According to HSE06 hybrid DFT, CuY3Zn2 (P4/mmm) has a calculated E_g of 0.00 eV. According to HSE06 hybrid DFT, the (1 1 0) face of Al4IrNi2Rh (P4/mmm) (4.1 Å thick) has a calculated E_g of 0.00 eV. At the GGA-PBEsol level, a (100) slab of C5Hf4Ti (~7 Å thick ({310} of the parent cubic lattice), outermost C replaced by B) shows a calculated E_g of 0.00 eV. At the HSE12s level, a (100) slab of CNbTi2 (~10 Å thick, indexed on the ordered crystal's axes, outermost Ti replaced by Hf) shows a calculated E_g of 0.00 eV. At the r2SCAN meta-GGA level, a (10-10) slab of FePt2 (approximately 15 Å thick) shows a calculated E_g of 0.00 eV. According to GGA-PBEsol, the (1 0 0) face of Al2GaP2Sb (I-4m2) (4.0 Å thick) has a calculated E_g of 1.09 eV. At the HSE06 hybrid DFT level, CoNi2Pt3 (C2/m) shows a calculated E_g of 0.00 eV. According to r2SCAN meta-GGA, Al2CuTi (P4/mmm) has a calculated E_g of 0.00 eV. According to GGA-PBEsol, the (10-10) surface of HfSnS2 (R-3m) (10.0 Å film) has a calculated E_g of 0.00 eV. At the GGA-PBEsol level, the (10-10) face of As2AuHf6 (P-62m) (6.4 Å thick) shows a calculated E_g of 0.00 eV. According to HSE06 hybrid DFT, the (0 1 0) face of In2MgRu (Cmcm) (10.5 Å thick) has a calculated E_g of 0.00 eV. At the evGW0@r2SCAN level, Ca6HfSe8 (Fm-3m) shows a calculated E_g of 3.51 eV.